{"compound": "MoIr", "space_group": "No. 123", "method": "DFT (r2SCAN)", "N(EF) [per eV per atom]": 0.45}